Simulation summary

Task: estimate the HSE06 on r2SCAN geometries result for a Zn atom (bonded to 4 O; 2.73 Å from the defect) at an O vacancy holding one H (charge -1; as H on metal; the missing O was bonded to 2 In and 1 Zn; nearest metals In at 1.8 Å, In at 1.8 Å, Zn at 2.0 Å, Ga at 3.0 Å and Ga at 3.4 Å) in a-InGaZnO4 (cooling rate 3 K/ps) (remark: such values missed their lab check; a learned potential made the glass; metals trap two of the electrons, and in HSE06 such forms are almost never as stable as charge +1).
Answer: quadrupole coupling C_Q of ⁶⁷Zn 35.3 MHz